gaseous W(OH)2⁺, cation of: dihydroxotungsten by ωB97M-V//ωB97X-D3(BJ) → spin multiplicity of the ground state 4
gaseous CrO2F⁺, cation of: fluorodioxochromium by ωB97M-V//ωB97X-D3(BJ) → spin multiplicity of the ground state 1
gaseous MoMe5⁻, anion of: pentamethylmolybdenum by ωB97M-V//ωB97X-D3(BJ) → spin multiplicity of the ground state 3
gaseous PdOBr⁻, anion of: bromooxopalladium by ωB97M-V//ωB97X-D3(BJ) → spin multiplicity of the ground state 3